{"formula": "40% GaP-alloyed GaAs grown at T = 600 °C and anion share 0.4 with doping levels of 10^18.7 cm⁻³ (Be) and 10^18 cm⁻³ (N)", "xc": "VASP (PBEsol)", "log10 of the holes per cm³": 18.70, "supersaturation [eV]": 0.740}
{"formula": "GaSb–GaAs alloy (20% GaAs) doped with Zn to 10^19.3 cm⁻³, grown at 600 °C, anion share 0.9 and a hydrogen partial pressure of 10^−1 bar, with a post-growth anneal at 400 °C", "xc": "Our DFT code (r²SCAN)", "log10 of the holes per cm³": 19.30, "log10 of the solubility per cm³": 20.69, "supersaturation [eV]": -0.709}
{"formula": "gallium-doped silicon grown at 900 °C with a dopant concentration of 10^20.35 cm⁻³", "xc": "Our DFT code (r²SCAN)", "log10 of the holes per cm³": 20.35, "log10 of the solubility per cm³": 20.09, "supersaturation [eV]": 0.131}
{"formula": "Ge, doped with 10^20.11 cm⁻³ Ga, grown at 800 °C", "xc": "Our DFT code (r²SCAN)", "log10 of the holes per cm³": 20.11}
{"formula": "CuGaSe2, doped with 10^16 cm⁻³ Li and 10^20.7 cm⁻³ Ag, grown at 710 °C with anion share 1 and copper share 0.8 and 10^−2 bar of hydrogen, annealed at 400 °C", "xc": "VASP (PBEsol)", "log10 of the holes per cm³": 21.00, "acceptor level [eV]": 0.0408, "log10 of the compensating charge per cm³": 19.69}
{"formula": "hexagonal 4H-SiC with Al at a doping level of 10^16.5 cm⁻³ (growth conditions: 1200 °C, anion share 0.9)", "xc": "VASP (PBEsol with hybrid band edges)", "log10 of the holes per cm³": 14.98, "acceptor level [eV]": 0.354, "supersaturation [eV]": -1.10}
{"formula": "GaAs, doped with 10^18.5 cm⁻³ Zn, grown at 600 °C with anion share 0.5 and 10^−1 bar of hydrogen, annealed at 450 °C", "xc": "VASP (PBEsol with hybrid band edges)", "log10 of the holes per cm³": 18.50, "log10 of the compensating charge per cm³": 13.62, "supersaturation [eV]": -0.334}
{"formula": "ZnTe with 10% CdTe, doped with 10^17.3 cm⁻³ Li, grown at 1000 °C with anion share 1", "xc": "VASP (PBEsol with hybrid band edges)", "log10 of the holes per cm³": 17.91, "log10 of the compensating charge per cm³": 16.13, "log10 of the solubility per cm³": 21.12, "supersaturation [eV]": -0.942}
{"formula": "MoSe₂:Nb ([Nb] = 10^20.7 cm⁻³, growth temperature 1100 °C, anion share 0.7)", "xc": "VASP (PBEsol with hybrid band edges)", "log10 of the holes per cm³": 20.70, "supersaturation [eV]": -0.0432}
{"formula": "SnSe:Li ([Li] = 10^18.9 cm⁻³, growth temperature 475 °C, anion share 1)", "xc": "VASP (PBEsol with hybrid band edges)", "log10 of the holes per cm³": 19.10, "acceptor level [eV]": 0.00087, "log10 of the compensating charge per cm³": 14.47, "supersaturation [eV]": -0.215}
{"formula": "MoS₂–WS₂ alloy (30% WS₂) doped with Nb to 10^20.7 cm⁻³, grown at 1100 °C, anion share 0.75 and a hydrogen partial pressure of 10^−4 bar, with a post-growth anneal at 675 °C", "xc": "Our DFT code (r²SCAN)", "remark": "hydrogen from H2 or its compound with the anion, whichever gives it the lower chemical potential", "log10 of the holes per cm³": 20.70, "acceptor level [eV]": 0.102, "supersaturation [eV]": -0.113}
{"formula": "WS₂:Ta ([Ta] = 10^17.1 cm⁻³, growth temperature 600 °C, anion share 0.3)", "xc": "Our DFT code (r²SCAN)", "log10 of the holes per cm³": 16.87, "supersaturation [eV]": -1.18}
{"formula": "ZnTe:P ([P] = 10^19.8 cm⁻³, growth temperature 1000 °C, anion share 0.2)", "xc": "Our DFT code (r²SCAN)", "log10 of the holes per cm³": 19.80, "log10 of the compensating charge per cm³": 15.29, "log10 of the solubility per cm³": 20.45, "supersaturation [eV]": -0.379}
{"formula": "CuGaS₂ doped to 10^20.08 cm⁻³ with beryllium and prepared at a growth temperature of 950 °C, a copper share of 1 and an anion share of 0.95", "xc": "Our DFT code (r²SCAN)", "log10 of the holes per cm³": 20.95, "log10 of the compensating charge per cm³": 17.33, "supersaturation [eV]": -0.333}
{"formula": "MgTe:Li ([Li] = 10^17.62 cm⁻³, growth temperature 1000 °C, anion share 0.95)", "xc": "HSE (33% exact exchange) defect energies in mass action", "log10 of the holes per cm³": 15.29}
{"formula": "WS₂-based alloy (WSe₂ fraction: 17%, dopant: Nb, doping level: 10^20.58/cm³, growth temp.: 1100 °C, anion share: 0.9)", "xc": "VASP (PBEsol with hybrid band edges)", "log10 of the holes per cm³": 20.58, "supersaturation [eV]": -0.00937}